{"compound": "free pair of neutral fluorine and yttrium atoms", "system": "lowest state identified, spin-unrestricted SCF", "method": "scalar-relativistic r2SCAN", "⟨S²⟩(R = 1 Å)": 2.00, "⟨S²⟩(R = 1.1 Å)": 0.00, "⟨S²⟩(R = 1.2 Å)": 0.00, "⟨S²⟩(R = 1.3 Å)": 0.00, "⟨S²⟩(R = 1.4 Å)": 0.00, "⟨S²⟩(R = 1.5 Å)": 0.00}
{"compound": "free pair of neutral sodium and krypton atoms", "system": "lowest state identified, spin-unrestricted SCF", "method": "scalar-relativistic r2SCAN", "⟨S²⟩(R = 1.8 Å)": 0.75, "⟨S²⟩(R = 2 Å)": 0.75, "⟨S²⟩(R = 2.2 Å)": 0.75, "⟨S²⟩(R = 2.4 Å)": 0.75, "⟨S²⟩(R = 2.6 Å)": 0.75, "⟨S²⟩(R = 2.8 Å)": 0.75}
{"compound": "free pair of neutral titanium and antimony atoms", "system": "lowest state identified, spin-unrestricted SCF", "method": "scalar-relativistic r2SCAN", "⟨S²⟩(R = 0.25 Å)": 3.76, "⟨S²⟩(R = 0.3 Å)": 1.70, "⟨S²⟩(R = 0.35 Å)": 0.76, "⟨S²⟩(R = 0.4 Å)": 0.76, "⟨S²⟩(R = 0.45 Å)": 0.76, "⟨S²⟩(R = 0.5 Å)": 0.76}
{"compound": "free pair of neutral zirconium and rhodium atoms", "system": "lowest state identified, spin-unrestricted SCF", "method": "scalar-relativistic r2SCAN", "⟨S²⟩(R = 0.7 Å)": 3.76, "⟨S²⟩(R = 0.8 Å)": 0.77, "⟨S²⟩(R = 0.9 Å)": 0.77, "⟨S²⟩(R = 1 Å)": 0.77, "⟨S²⟩(R = 1.1 Å)": 0.77, "⟨S²⟩(R = 1.2 Å)": 0.79}
{"compound": "an isolated pair of neutral Ca and Br atoms", "system": "lowest electronic state found, spin-unrestricted", "method": "scalar-relativistic r2SCAN", "⟨S²⟩(R = 0.6 Å)": 0.75, "⟨S²⟩(R = 0.7 Å)": 0.75, "⟨S²⟩(R = 0.8 Å)": 0.75, "⟨S²⟩(R = 0.9 Å)": 0.75, "⟨S²⟩(R = 1 Å)": 3.75, "⟨S²⟩(R = 1.1 Å)": 3.75}
{"compound": "an isolated pair of neutral Al and Nb atoms", "system": "lowest electronic state found, spin-unrestricted", "method": "scalar-relativistic r2SCAN", "⟨S²⟩(R = 0.5 Å)": 2.12, "⟨S²⟩(R = 0.6 Å)": 2.06, "⟨S²⟩(R = 0.7 Å)": 2.02, "⟨S²⟩(R = 0.8 Å)": 2.02, "⟨S²⟩(R = 0.9 Å)": 2.02, "⟨S²⟩(R = 1 Å)": 2.04}
{"compound": "free pair of neutral neon and antimony atoms", "system": "lowest state identified, spin-unrestricted SCF", "method": "scalar-relativistic r2SCAN", "⟨S²⟩(R = 1.1 Å)": 0.76, "⟨S²⟩(R = 1.2 Å)": 0.76, "⟨S²⟩(R = 1.3 Å)": 0.76, "⟨S²⟩(R = 1.4 Å)": 0.76, "⟨S²⟩(R = 1.5 Å)": 0.76, "⟨S²⟩(R = 1.6 Å)": 0.76}
{"compound": "free pair of neutral carbon and chromium atoms", "system": "lowest state identified, spin-unrestricted SCF", "method": "scalar-relativistic r2SCAN", "⟨S²⟩(R = 1.4 Å)": 2.33}
{"compound": "an isolated pair of neutral In and Sn atoms", "system": "lowest electronic state found, spin-unrestricted", "method": "scalar-relativistic r2SCAN", "⟨S²⟩(R = 2.4 Å)": 3.76}
{"compound": "an isolated pair of neutral Kr and Lu atoms", "system": "lowest electronic state found, spin-unrestricted", "method": "scalar-relativistic r2SCAN", "⟨S²⟩(R = 2.4 Å)": 0.86, "⟨S²⟩(R = 2.6 Å)": 0.91, "⟨S²⟩(R = 2.8 Å)": 0.91, "⟨S²⟩(R = 3 Å)": 0.90, "⟨S²⟩(R = 3.25 Å)": 0.90, "⟨S²⟩(R = 3.5 Å)": 0.89}
{"compound": "free pair of neutral selenium and osmium atoms", "system": "lowest state identified, spin-unrestricted SCF", "method": "scalar-relativistic r2SCAN", "⟨S²⟩(R = 1.4 Å)": 0.00, "⟨S²⟩(R = 1.5 Å)": 0.00, "⟨S²⟩(R = 1.6 Å)": 0.00, "⟨S²⟩(R = 1.8 Å)": 2.02, "⟨S²⟩(R = 2 Å)": 6.03}
{"compound": "free pair of neutral vanadium and zinc atoms", "system": "lowest state identified, spin-unrestricted SCF", "method": "scalar-relativistic r2SCAN", "⟨S²⟩(R = 2 Å)": 8.76, "⟨S²⟩(R = 2.2 Å)": 8.76, "⟨S²⟩(R = 2.4 Å)": 8.76}
{"compound": "free pair of neutral hydrogen and titanium atoms", "system": "lowest state identified, spin-unrestricted SCF", "method": "scalar-relativistic r2SCAN", "⟨S²⟩(R = 0.6 Å)": 3.75, "⟨S²⟩(R = 0.7 Å)": 1.13, "⟨S²⟩(R = 0.8 Å)": 1.20, "⟨S²⟩(R = 0.9 Å)": 3.76, "⟨S²⟩(R = 1 Å)": 3.76, "⟨S²⟩(R = 1.1 Å)": 3.76}
{"compound": "free pair of neutral aluminum and bromine atoms", "system": "lowest state identified, spin-unrestricted SCF", "method": "scalar-relativistic r2SCAN", "⟨S²⟩(R = 1.1 Å)": 0.00, "⟨S²⟩(R = 1.2 Å)": 0.00, "⟨S²⟩(R = 1.3 Å)": 0.00, "⟨S²⟩(R = 1.4 Å)": 0.00, "⟨S²⟩(R = 1.5 Å)": 0.00, "⟨S²⟩(R = 1.6 Å)": 0.00}
{"compound": "free pair of neutral carbon and silver atoms", "system": "lowest state identified, spin-unrestricted SCF", "method": "scalar-relativistic r2SCAN", "⟨S²⟩(R = 1.6 Å)": 3.77, "⟨S²⟩(R = 1.8 Å)": 3.77}
{"compound": "an isolated pair of neutral Ti and Pb atoms", "system": "lowest electronic state found, spin-unrestricted", "method": "scalar-relativistic r2SCAN", "⟨S²⟩(R = 0.3 Å)": 0.00, "⟨S²⟩(R = 0.35 Å)": 0.00, "⟨S²⟩(R = 0.4 Å)": 0.00, "⟨S²⟩(R = 0.45 Å)": 0.00, "⟨S²⟩(R = 0.5 Å)": 0.00, "⟨S²⟩(R = 0.6 Å)": 2.03}